First-principles data

Crystal & System & Theory & Remark & Slab kinetic energy at 64.5 fs [eV] \\
\hline
clean Si(100)-p(2×2) (buckled dimers) + 13.5 F/nm² & one impact of a neutral 5 eV H atom, incident along the normal, aimed at a point 0.1 Å from the highest Si atom, on a line that passes 1.30 Å from F 0.8 Å above the top and 1.50 Å from F 0.6 Å above the top, slab at 0 K, depths below the host's highest atom, negative above it & r²SCAN molecular dynamics & one trajectory, not a mean & 0.23 \\